Simulation summary

When Y$_2$BC$_2$ (I4/mmm) is calculated with r²SCAN, the G is 42 GPa and the modulus of elasticity is 113 GPa.
When ordered Mg$_{0.75}$Cd$_{0.25}$Fe$_2$ (R3m) is calculated with r²SCAN, the G is 46 GPa and the modulus of elasticity is 120 GPa.
When TaMo (Cmmm) is calculated with Ziman's formula (on r2SCAN's electron-phonon coupling, with PBEsol's spin-orbit correction), the phonon-limited TCR at 300 K (r2SCAN, including any SOC correction) is 0.368 % per K.
When BaBAsO$_5$ (P3$_1$21) (temperature: 300) is calculated with Boltzmann equation in PBEsol, the isotropic average of κ$_{ph}$ at T = 300 K from the Peierls-Boltzmann equation at the PBEsol level is 1.38 W/m·K, the phonon thermal conductivity κ$_{ph}$ in the direction where it is lowest, from the Boltzmann equation with the PBEsol functional at 300 K is 0.78 W/m·K, the ratio of highest to lowest directional lattice thermal conductivity at 300 K from the Boltzmann transport equation with PBEsol is 3.32, the average phonon linewidth-to-frequency ratio at 300 K from the Boltzmann transport equation with PBEsol is 5.40 % and the κ$_C$/(κ$_P$ + κ$_C$) at T = 300 K (PBEsol phonon BTE) is 36.69 %.
When TbWC$_2$ (Pnma) is calculated with r²SCAN, the mean atomic volume is 13.1 Å³ per atom.
When zinc-blende AlAs (F-43m) is calculated with r²SCAN, the r2SCAN-BTE phonon thermal conductivity at 300 K, maximised over all directions is 102.26 W/m·K.
When wolframite-type ScNbO$_4$ (P2/c) (temperature: 300) is calculated with HSE, the phonon thermal conductivity along c at 300 K from Boltzmann transport calculations with the HSE06 hybrid functional is 10.82 W/m·K.
When delafossite CuGaO$_2$ (R$\bar{3}$m) is calculated with r2SCAN+rVV10, the crystal density is 6.36 g/cc, the formation energy with respect to competing phases is -10 meV/atom and the E$_{coh}$ is 4.77 eV per atom. Measurements on CuGaO2 (R-3m) find a density of 6.034 g/cm³ (X-ray).
When Sc$_2$Zr$_2$Co$_2$In$_5$ (Pbam) is calculated with r²SCAN, the net magnetic moment μ is 0.00 μ_B/atom.
We ran HSE on calcite-type GaBO3 (R-3c) and found that its κ$_L$ along the highest-κ$_L$ direction (BTE, HSE06, 300 K) is 15.89 W/m·K.
When CoIn (P6/mmm) is calculated with r²SCAN, the largest atomic magnetic moment is 1.73 μB, the net magnetization is 0.53 T, the absolute value of the spin polarization at E$_F$ is 54 % and the min(E$_{non}$-FM) − E$_{FM}$ is 84 meV per magnetic atom.
We ran r²SCAN on behierite (TaBO$_4$) and found that its E$_{form}$ is -2.93 eV per atom.